{"formula": "reaction MoCp2* → Mo(cyclo[CCHCHCHCH])(Cp)* + H* on Mo(321)", "xc": "harmonic transition-state theory on RPBE//rev-vdW-DF2", "log10 of the forward rate constant in s⁻¹ (200 °C)": 9.3, "log10 of the forward rate constant in s⁻¹ (300 °C)": 10.1, "log10 of the forward rate constant in s⁻¹ (400 °C)": 10.6, "log10 of the backward rate constant in s⁻¹ (300 °C, per site at unit coverages)": 0.4}